[r2SCAN+D3(BJ)+SOC] Ga3CuPd4La2 (P-4m2), neutral palladium monovacancy (site 3 of 3), 30-atom cell, from the pure elements (remark: doubtful: it includes the strain energy of another functional's geometry): E_f = 1.7 eV
[DFT (PBEsol)] FeMnSi2 (P4/mmm), neutral silicon monovacancy, 32-atom cell, from the pure elements: E_f = 2.6 eV
[PET-OMAD-S (machine-learned potential)] AlAgPdPt (P4mm), neutral antisite platinum on the aluminum sublattice, 32-atom cell, from the pure elements: E_f = 2.2 eV
[DFT (PBEsol)] GaIn6PAs6 (P1), neutral antisite gallium on the arsenic sublattice (site 3 of 6), 42-atom cell, from the pure elements (remark: doubtful: it relaxed to a cell whose proportions differ from the given one's by over 8%): E_f = 1.8 eV